When a neutral La-on-Ni antisite (next to 3 Ga, 1 La, 3 Ni and 3 Y) in LaYNi4Ga2 in P-6m2 (32-atom cell) is calculated with hybrid DFT (HSE06), the electronic density of states near the Fermi level (within about 0.4 eV) is 0.512 states/eV per atom.